SiCN2 (Pmn21) (+2% biaxial strain in the (001) plane) was studied in r2SCAN meta-GGA, where its energy relative to the unstrained cell equals 9.561 meV/atom and its mean in-plane stress, positive in tension equals 8.626 GPa.
Within r2SCAN meta-GGA, monoclinic EuSrSb$_{2}$As$_{2}$ (Pm) is found to have a net moment of 1.12 μB per atom.
TiWGe (P-62m) was studied in HSE06 hybrid DFT, where its density of states within about 0.2 eV of the Fermi level equals 0.495 states/eV per atom.
Within r2SCAN meta-GGA, Au (Fm-3m) (+0.75% uniaxial strain along [111]) (remark: doubtful: the cell may not be fully relaxed) is found to have a resistivity from phonons at 300 K (in the basal plane) of 2.837 μΩ cm, a resistivity from phonons at 300 K (along c) of 2.946 μΩ cm, an electron-phonon coupling constant λ of 0.210 and an electrons' mean free path at 300 K of 30.75 nm. As measured, unstrained Au (Fm-3m) has an electron–phonon coupling constant of 0.13 (femtosecond pump-probe reflectivity). As measured, unstrained Au (fcc, Fm-3m) has a resistivity of 2.22 μΩ cm (298 K) and a resistivity of 2.4 μΩ cm (293 K).